First-principles data

tetragonal Cd2SnGeP4 [I-4, no. 82] by r2SCAN+rVV10 -> lattice thermal conductivity along the most conductive direction at 300 K (BTE, r2SCAN) 13.70 W m-1 K-1